Computed values

Compound	Case	Functional	Remark	Strongest force attracting the H<sub>2</sub>O species back towards the surface [eV/Å]	Vertical displacement of H<sub>2</sub>O at maximum force [Å]	H<sub>2</sub>O desorption angle, measured from the normal as it comes clear [°]	E<sub>trans</sub>,∥(H<sub>2</sub>O) on clearing the surface [eV]	Internal kinetic energy E<sub>kin</sub>,int of H<sub>2</sub>O on clearing the surface [eV]	Slab KE as the H<sub>2</sub>O fragment clears the surface [eV]
non-crystalline Al<sub>2</sub>O<sub>3</sub> with OH, in reconstructed form	recoil ejection of H2O from the surface, single trajectory, recoil energy 1.923 eV, whole H<sub>2</sub>O group kicked along the outward surface normal, 1 O–Al bond to the surface, group's O atom 1.98 Å below the topmost atom, 1.11 nm² cell, 0 K	r²SCAN molecular dynamics	may be off, as the trajectory didn't conserve energy well; a learned potential made the glass	2.16	0.55	30	0.04	0.00	0.45